According to OFR2, a neutral gold-site vacancy (V(Au)) in Au3 Ba1 Ga2 (P6/mmm, no. 191) (36 atoms per supercell, pure elements as reference) (remark: doubtful: it includes the strain energy of another functional's geometry) has a formation energy of 0.80 eV.

According to r2SCAN, the (100) facet of Au3 Cu2 Pd3 (Immm, no. 71) (9.8 Å slab) has a vacuum work function of 5.06 eV.

At the r2SCAN level, a neutral Ru-on-Pt antisite (next to 8 Pt and 4 Ru) in Ru4Pt3 (I4/mmm) (35-atom cell) shows a mean outward relaxation of the nearest neighbours around the defect of -0.035 angstrom and a greatest distance moved by any host atom of 0.057 angstrom.

At the HSE06 level, indium incorporated on the gallium sublattice (In(Ga)) in Ga1 Rh1 Y1 (Pnma, no. 62) (1 in every 8 substituted) shows a substitutional energy of 0.48 eV.